Formula, Symmetry, Theory, Site-resolved magnetic moment (Ni) [μ_B], Site-resolved magnetic moment (Rh) [μ_B]
RhNiCo₂, "I-4m2, #119", r2SCAN, 0.81, 0.93